Simulation summary

| crystal | system | theory | remark | electronic energy of the singlet relative to the septet [eV] |
|---|---|---|---|---|
| gaseous Mo(MeCp)⁻ | septet, anion of: (methylcyclopentadienyl)molybdenum | B2GP-PLYP-D3(BJ)//ωB97X-D3(BJ) | the singlet is spin-contaminated, so the true gap may differ much | 0.43 |